First-principles data

We ran r²SCAN on Ga5P3As2 [R3m] and found that its electron effective mass is 0.20 electron masses.
When V6GaSi [Pm-3] (-1.5% biaxial strain in the (001) plane) is calculated with PBE, the density of states within about 0.2 eV of the Fermi level is 1.468 states/eV per atom.